Mg4ScZn5 [P4/mmm], neutral Zn vacancy (site 2 of 3), 40-atom cell; DFT-PBEsol; D(E) averaged from about 0.4 eV below to about 0.4 eV above E$_{F}$: 0.432 states/eV per atom
Mg2Zn5CdSe8 [P-42m], middle pair; r²SCAN0; theoretical largest eigenvalue gap in the neighborhood of the Fermi level: 3.461 eV; theoretical energy gap between occupied and unoccupied states: 3.461 eV
Cu2Sb-type MnAlGe [P4/nmm], Ni substituting for Al, 1 in 8; DFT-r2SCAN; D(E) averaged from about 0.4 eV below to about 0.4 eV above E$_{F}$: 0.400 states/eV per atom; spin polarisation in the vicinity of the Fermi level: 5.29 %; net μ$_{spin}$ per cell: 19.39 μB; maximum site-projected spin moment: 2.614 μB
Ca$_{4}$Mg$_{3}$ [R$\bar{3}$]; MEAM (force field); elastic stiffness c44: 15.01 GPa; Poisson's ratio (Hill): 0.256; longitudinal wave speed c$_{L}$ in a polycrystal: 5.434 km/s; polycrystalline transverse sound velocity: 3.112 km/s; Debye temperature from elastic wave velocities: 324.2 K
chalcopyrite silver aluminium diselenide; WC (remark: doubtful: it includes the strain energy of another functional's geometry); formation energy: -0.57 eV per atom
BaCa3Pd [P63/mmc], (10-10) surface, 14.1 Å film; DFT-PBEsol; theoretical energy gap: 0.00 eV
WTi$_{2}$O$_{6}$ [P$\bar{3}$1m], (10$\bar{1}$0) face, 4.3 Å film; DFT-PBEsol; D(E) averaged from about 0.2 eV below to about 0.2 eV above E$_{F}$: 0.522 states/eV per atom; spin polarisation in the vicinity of the Fermi level: -5.21 %; maximum site-projected spin moment: 0.314 μB
Cu4Ge2S2TeSe3 [P1]; rMS-RPBEl (remark: doubtful: it includes the strain energy of another functional's geometry); E$_{mix}$ (ref. Cu$_{2}$GeSSe$_{2}$ and Cu$_{2}$GeSTe$_{2}$, both Imm2): 7.998 meV atom⁻¹